According to transition-state theory on r²SCAN+rVV10 (no better than guessing on published processes), the initial uptake of (1-ethyl-1,4-cyclohexadiene)(ethylbenzene)ruthenium with no inhibitor on pair of bare W(110) and, as its reference, amorphous SiO₂ with 4.1 OH/nm² (precursor at 10 Pa) (remark: this method missed its lab check on sticking probabilities; first steps on ideal surfaces, not a film's selectivity; one patch of a glass that a learned potential made; the limits are for a further step that takes 1 s or no time; the reference surface relaxed to a lower form; the slab has a lower form; this approach missed its lab check on selectivity; uptake on SiO2 is rough; uptake on W(110) may be too high) has a minimum log10 ratio of the uptake rate on W(110) to that on SiO₂ at 150 °C of 0.0, a minimum log10 ratio of the uptake rate on W(110) to that on SiO₂ at 250 °C of 0.2, a minimum log10 ratio of the uptake rate on W(110) to that on SiO₂ at 350 °C of 0.9, an upper bound on log10 of the uptake-rate ratio, W(110) to SiO₂, at 150 °C of 4.4, an upper bound on log10 of the uptake-rate ratio, W(110) to SiO₂, at 250 °C of 7.4 and an upper bound on log10 of the uptake-rate ratio, W(110) to SiO₂, at 350 °C of 8.5.